crystal & space group & theory & remark & surface energy γ [J/m²] \\
\hline
As$_{26}$CsLa$_{27}$(1 1 0) & Pm$\bar{3}$m, cubic & r2SCAN+rVV10 & perhaps lowered by a distortion & 0.83 \\